DFT results

rev-vdW-DF2//r2SCAN+rVV10 gives a neutral N atom on Si's site in H-covered Si(001)-2×1, strained by −3.0% in its plane (2.22 nm² cell) (remark: r2SCAN+rVV10 missed its lab check; includes a rearrangement of the surface; the dopant has lost some of that site's bonds) a segregation energy from the ninth atomic layer to the second atomic layer (negative if favourable) of -0.59 eV.